Formula  Symmetry  Functional  Remark  Calculated band gap E<sub>g</sub> [eV]
orthorhombic Ni<sub>4</sub>Cu<sub>3</sub>Sn  Pmma, #51  r2SCAN  -  0.00
monoclinic Ba<sub>4</sub>AuO  P2<sub>1</sub>/m, #11  HSE06  -  0.00
orthorhombic Ru<sub>3</sub>Rh  Pmmn, #59  r2SCAN  -  0.00
NaUTiO5  C2/c  HSE06  -  3.86
TlV4O8  Cm  HSE06  -  1.43
YMn4Al8  I4/mmm, #139  r2SCAN  -  0.00
orthorhombic Mg(XeF<sub>2</sub>)<sub>2</sub>(AsF<sub>6</sub>)<sub>2</sub>  Pbam, #55  HSE06  -  5.16
rhombohedral FrLuSe<sub>2</sub>  R-3m, #166  HSE06  -  2.55
orthorhombic Lu<sub>2</sub>TiO<sub>5</sub>  Pnma, #62  HSE06  -  5.10
NiPtGa2  C2/m  r2SCAN  -  0.00
TlHgBrF2  P21/m  r2SCAN+rVV10  -  1.91
monoclinic Li<sub>2</sub>MgPaTe<sub>4</sub>  P2/m, #10  HSE06  -  1.52
monoclinic NaAgS<sub>2</sub>O<sub>3</sub>·H<sub>2</sub>O  Pc, #7  HSE06  -  3.29
rhombohedral BaNiIr<sub>2</sub>  R3m, #160  HSE06  -  0.00
triclinic C<sub>13</sub>H<sub>6</sub>S<sub>12</sub>  P-1, #2  HSE06  -  1.77
KSr2USe5  Immm, #71  HSE06  -  1.45
DyWB4  Pbam  HSE06  4f levels left out  0.38
orthorhombic Hg(ClO<sub>3</sub>)(OH)  Pbcm, #57  HSE06  -  4.43
C8H4CuN4NiS4  P42/mmc  HSE06  -  1.49
hexagonal Y<sub>3</sub>SnN<sub>2</sub>  P6<sub>3</sub>/mmc, #194  HSE06  -  0.00
monoclinic AsN  Cm, #8  HSE06  -  2.26
orthorhombic Li<sub>4</sub>Ce<sub>3</sub>Ge<sub>4</sub>  Immm, #71  HSE06  -  0.00
tetragonal PdCrSbO<sub>6</sub>  P4<sub>2</sub>nm, #102  HSE06  -  2.13
cubic Rb<sub>2</sub>ThTeO<sub>6</sub>  Fm-3m, #225  HSE06  -  4.82